Computed values

Compound & Method & Shortest bond from adsorbate C to surface Rh [Å] & Longest C-C bond length within the adsorbate [Å] & C-H bond length within the adsorbate [Å] \\
\hline
CCHCHCC/Rh(100) & rev-vdW-DF2 & 2.02 & 1.45 & 1.09 \\